Computed values

chalcopyrite ZnSiAs2 (I-42d), temperature: 300
functional: r2SCAN+rVV10
phonon thermal conductivity along the c axis at room temperature from r2SCAN Boltzmann transport calculations: 21.22 W/(m K)
expt.: thermal conductivity 0.14 W/(cm K) (300 K)

monoclinic Rb₂K₃TlCd₂Ga₂Se₈ (P2₁)
functional: r²SCAN
crystal density: 4.36 g/cm3
formation energy ΔEcp relative to the most competing phases: 5 meV per atom
crystal binding energy relative to isolated atoms: 2.98 eV atom⁻¹

BiMg2AlTe2 (P3m1), (11-20) surface
functional: r2SCAN+rVV10
surface formation energy: 0.51 J/m²

FrLuO2 (Pbca)
functional: HSE
calculated bandgap: 4.29 eV